Relaxed structures from a DFT study of the aqueous equilibrium [Cr(C2H3N3)(H2O)5]³⁺ + C2H3N3 ⇌ [Cr(C2H3N3)2(H2O)4]³⁺ + H2O; ligand, in any protonation state: 1,2,4-triazole

They can include metastable forms and fragments. Learned potentials proposed many of the starting structures.

A dissolved species (4 C, 1 Cr, 14 H, 6 N and 4 O atoms, charge +3, quartet), relaxed in B3LYP-D4 in a continuum of water:
29
pbc="F F F"
Cr -0.172 0.951 0.354
C -0.748 -0.932 -3.2
N 0.598 -0.774 -3.345
C 1.035 -0.129 -2.249
N -0.007 0.095 -1.47
N -1.133 -0.409 -2.063
H -1.389 -1.421 -3.93
H 2.066 0.153 -2.047
C 1.443 -2.355 2.093
N 0.165 -2.825 2.064
C -0.593 -1.861 1.508
N 0.199 -0.847 1.212
N 1.481 -1.152 1.578
H 2.291 -2.91 2.489
H -1.665 -1.918 1.336
O 1.801 1.237 0.455
O -0.392 2.776 -0.494
O -0.436 1.789 2.175
O -2.12 0.519 0.244
H 2.128 2.08 0.816
H -0.833 3.458 0.042
H -1.32 2.129 2.401
H -2.304 0.113 -0.64
H -0.162 -3.733 2.401
H 1.169 -1.08 -4.136
H -2.752 1.25 0.373
H 0.207 2.463 2.458
H -0.771 2.838 -1.389
H 2.214 0.495 0.965

A dissolved species (4 C, 1 Cr, 14 H, 6 N and 4 O atoms, charge +3, quartet), relaxed in B3LYP-D4 in a continuum of water:
29
pbc="F F F"
Cr 0.683 -0.875 -0.037
C -3.13 -0.351 1.317
N -3.445 -0.32 -0.008
C -2.292 -0.49 -0.684
N -1.319 -0.62 0.198
N -1.841 -0.533 1.46
H -3.855 -0.241 2.121
H -2.19 -0.512 -1.767
C 0.862 3.028 -1.426
N 1.02 3.353 -0.132
C 1.017 2.206 0.594
N 0.861 1.192 -0.224
N 0.766 1.716 -1.465
H 0.821 3.71 -2.274
H 1.124 2.143 1.675
O 2.72 -1.03 -0.064
O 0.782 -0.682 2.004
O 0.632 -0.876 -1.902
O 0.444 -2.881 0.087
H -4.373 -0.193 -0.415
H 1.127 4.303 0.237
H 0.639 1.043 -2.244
H 3.102 -1.458 -0.85
H 3.154 -1.428 0.71
H 1.289 -1.332 2.519
H -0.138 -0.664 2.362
H 0.042 -1.518 -2.323
H 0.448 -3.268 0.981
H 1.053 -3.42 -0.448

A dissolved species (4 C, 1 Cr, 14 H, 6 N and 4 O atoms, charge +3, quartet), relaxed in B3LYP-D4 in a continuum of water:
29
pbc="F F F"
Cr 0.816 -0.584 -0.203
C 0.299 3.19 1.214
N -0.055 2.561 2.37
C 0.051 1.238 2.142
N 0.454 1.076 0.895
N 0.611 2.301 0.306
H 0.314 4.271 1.086
H -0.161 0.451 2.861
C -3.181 -1.285 -0.528
N -3.102 -0.435 -1.589
C -1.814 -0.057 -1.691
N -1.141 -0.657 -0.727
N -1.995 -1.43 0.009
H -4.099 -1.763 -0.192
H -1.41 0.622 -2.437
O 0.29 -1.772 1.311
O 1.2 0.668 -1.712
O 1.228 -2.159 -1.4
O 2.728 -0.589 0.464
H -0.345 3.003 3.245
H -3.87 -0.14 -2.196
H -0.653 -2.055 1.201
H 0.833 -2.557 1.503
H 2.041 0.565 -2.193
H 1.153 1.598 -1.373
H 1.253 -3.04 -0.987
H 2.011 -2.096 -1.976
H 3.356 -1.189 0.023
H 3.187 0.263 0.573

A dissolved species (4 C, 1 Cr, 14 H, 6 N and 4 O atoms, charge +3, quartet), relaxed in B3LYP-D4 in a continuum of water:
29
pbc="F F F"
Cr 0 -0.089 0.003
C 2.952 0.862 2.659
N 3.651 -0.123 2.029
C 2.849 -0.616 1.066
N 1.708 0.047 1.111
N 1.768 0.978 2.112
H 3.337 1.452 3.488
H 3.104 -1.417 0.376
C -2.957 0.699 -2.699
N -3.649 -0.259 -2.021
C -2.844 -0.695 -1.033
N -1.709 -0.025 -1.11
N -1.775 0.854 -2.157
H -3.345 1.242 -3.558
H -3.094 -1.463 -0.305
O 0.805 -1.561 -1.098
O 0.709 1.236 -1.315
O -0.796 -1.501 1.185
O -0.714 1.309 1.239
H 4.601 -0.432 2.243
H -4.596 -0.587 -2.221
H 1.178 -1.312 -1.963
H 0.279 -2.368 -1.24
H 1.118 2.053 -0.979
H -0.032 1.493 -1.924
H -1.202 -1.202 2.018
H -0.253 -2.28 1.401
H -1.113 2.109 0.853
H 0.024 1.596 1.839

A dissolved species with 12 outer waters (4 C, 1 Cr, 38 H, 6 N and 16 O atoms, charge +3, quartet), relaxed in B3LYP-D4 in a continuum of water:
65
pbc="F F F"
Cr -1.218 -0.15 0.153
C -1.313 -1.402 -3.721
N 0.039 -1.257 -3.665
C 0.32 -0.849 -2.415
N -0.811 -0.753 -1.742
N -1.849 -1.102 -2.563
H -1.856 -1.724 -4.607
H 1.313 -0.638 -2.034
C 0.459 -3.817 1.078
N -0.71 -3.966 1.757
C -1.384 -2.814 1.591
N -0.658 -2.001 0.844
N 0.51 -2.633 0.515
H 1.234 -4.579 1.022
H -2.367 -2.598 2.003
O 0.567 0.561 0.512
O -1.794 1.617 -0.588
O -1.837 0.4 1.988
O -3.075 -0.891 -0.165
H 0.777 1.526 0.351
H -1.693 2.403 0.018
H -2.784 0.676 1.999
H -3.208 -1.004 -1.132
H -1.024 -4.807 2.3
H 0.731 -1.421 -4.436
H -3.792 -0.318 0.208
H -1.308 1.102 2.467
H -1.369 1.871 -1.465
H 1.421 0.036 0.424
O -1.344 3.701 1.005
H -1.179 3.362 1.918
H -1.936 4.463 1.087
O 2.15 2.576 2.819
H 2.649 1.714 2.806
H 2.655 3.171 3.393
O 1.27 3.101 0.286
H 1.705 3.07 1.172
H 0.406 3.543 0.434
O -1.481 -6.215 3.153
H -2.348 -6.564 2.892
H -1.547 -6.089 4.113
O 2.713 -0.905 0.296
H 2.132 -1.69 0.175
H 3.098 -0.653 -0.582
O 3.478 0.222 2.697
H 3.228 -0.386 3.409
H 3.236 -0.244 1.863
O 2.028 2.347 -2.224
H 1.863 2.694 -1.314
H 2.471 3.067 -2.698
O -4.483 0.801 1.382
H -4.743 1.671 1.037
H -5.227 0.508 1.932
O 3.61 0.074 -2.074
H 3.11 0.924 -2.141
H 4.546 0.325 -2.068
O -0.528 2.344 3.224
H 0.461 2.403 3.162
H -0.755 2.484 4.156
O -0.658 2.207 -2.889
H -0.908 3.082 -3.222
H 0.316 2.261 -2.728
O 1.843 -1.692 -5.7
H 2.583 -2.266 -5.447
H 2.263 -0.877 -6.02
